We ran PBEsol on PbSnSTe (C2/m, No. 12) (remark: without LO-TO splitting) and found that its maximum zone-center phonon frequency (no LO-TO splitting) is 172 cm^-1.

When PNO2F6 (Cmmm, No. 65) (at 2 GPa) is calculated with SevenNet-0+D3(BJ) (machine-learned potential) (remark: without LO-TO splitting), the maximum zone-center phonon frequency (no LO-TO splitting) is 2454 cm^-1.

We ran r²SCAN on Li2NaZnF6 (I4/m, No. 87) (remark: without LO-TO splitting) and found that its maximum zone-center phonon frequency (no LO-TO splitting) is 649 cm^-1.

We ran MACE-MPA-0 (machine-learned potential) on Cs2LiAgThO4 (Cm, No. 8) (remark: without LO-TO splitting) and found that its maximum zone-center phonon frequency (no LO-TO splitting) is 552 cm^-1.